Calculated properties

With r²SCAN, we obtain for Hf0.5Zr0.5O2:(La,W) in the polar Pca2₁ phase, on 6.25% and 3.12% of cation sites respectively (stress-free, one Zr15Hf14La2WO64 SQS, homogeneous ferroelectric reversal, oxygen shifting across the cation planes via the Pbcm phase) (remark: the same calculation in r2SCAN+rVV10 missed its lab check; real films switch at far lower fields) an intrinsic switching field from the maximum slope of the energy path, forward of 16.4 MV/cm and a theoretical intrinsic coercivity from the steepest slope of the polarization-reversal path, backward of 16.3 MV/cm.
With GGA-PBEsol, we obtain for Pca2₁ Hf0.5Zr0.5O2 with 6.25% Eu on cation sites, compensated by vacancies on 1.56% of O sites (all stresses relaxed to zero, one SQS model Hf15Zr15Eu2O63, homogeneous (not domain-wall) switching with polar and spacer layers swapped) (remark: the same calculation in r2SCAN+rVV10 missed its lab check; real films switch at far lower fields) an intrinsic switching field from the maximum slope of the energy path, forward of 10.4 MV/cm and a theoretical intrinsic coercivity from the steepest slope of the polarization-reversal path, backward of 7.2 MV/cm.
Calculations on HfO2:(Ba,Nb) in the polar Pca2₁ phase, on 6.25% and 12.5% of cation sites respectively (all stresses relaxed to zero, one SQS model Hf26Nb4Ba2O64, homogeneous (not domain-wall) switching with polar and spacer layers swapped) with r²SCAN (remark: the same calculation in r2SCAN+rVV10 missed its lab check; real films switch at far lower fields) yield an intrinsic switching field from the maximum slope of the energy path, forward of 7.5 MV/cm and a theoretical intrinsic coercivity from the steepest slope of the polarization-reversal path, backward of 10.5 MV/cm.
Calculations on HfO2:(Mg,Mo) in the polar Pca2₁ phase, on 6.25% and 6.25% of cation sites respectively (all stresses relaxed to zero, one SQS model Hf28Mg2Mo2O64, homogeneous (not domain-wall) switching with polar and spacer layers swapped) with GGA-PBEsol (remark: the same calculation in r2SCAN+rVV10 missed its lab check; another path to the same state is lower; real films switch at far lower fields) yield an intrinsic switching field from the maximum slope of the energy path, forward of 15.9 MV/cm and a theoretical intrinsic coercivity from the steepest slope of the polarization-reversal path, backward of 11.7 MV/cm.
With r²SCAN, we obtain for HfO2:(Sr,W) in the polar Pca2₁ phase, on 3.12% and 3.12% of cation sites respectively (stress-free, one Hf30SrWO64 SQS, homogeneous ferroelectric reversal, oxygen shifting across the cation planes via the Pbcm phase) (remark: the same calculation in r2SCAN+rVV10 missed its lab check; real films switch at far lower fields) an intrinsic switching field from the maximum slope of the energy path, forward of 18.9 MV/cm and a theoretical intrinsic coercivity from the steepest slope of the polarization-reversal path, backward of 20.6 MV/cm.
With LDA, we obtain for ZrO2:Ti (Pca2₁, Ti on 12.5% of cation sites) ((001) film, -2% biaxial strain, Zr28Ti4O64 SQS cell, homogeneous polarization switching via Pbcm with O crossing the cation planes) (remark: the same calculation in r2SCAN+rVV10 missed its lab check; real films switch at far lower fields) an intrinsic switching field from the maximum slope of the energy path, forward of 13.1 MV/cm and a theoretical intrinsic coercivity from the steepest slope of the polarization-reversal path, backward of 12.3 MV/cm.
Calculations on wurtzite-type GaN with gadolinium substituted on 33.3% of the cation sites (ε = -2% (biaxial), (0001) film, Ga32Gd16N48 SQS supercell, collective wurtzite-to-wurtzite inversion via the layered-hexagonal geometry) with LDA (remark: the same calculation in r2SCAN+rVV10 missed its lab check; real films switch at far lower fields) yield an intrinsic switching field from the maximum slope of the energy path, forward of 38.9 MV/cm and a theoretical intrinsic coercivity from the steepest slope of the polarization-reversal path, backward of 39.0 MV/cm.
With GGA-PBEsol, we obtain for ferroelectric orthorhombic Hf0.5Zr0.5O2 (space group Pca21) with 3.12% of the anion sites occupied by N and 3.12% by F (stress-free, one Hf16Zr16O60N2F2 SQS, homogeneous ferroelectric reversal, oxygen shifting across the cation planes via the Pbcm phase) (remark: the same calculation in r2SCAN+rVV10 missed its lab check; real films switch at far lower fields) an intrinsic switching field from the maximum slope of the energy path, forward of 18.1 MV/cm and a theoretical intrinsic coercivity from the steepest slope of the polarization-reversal path, backward of 17.6 MV/cm.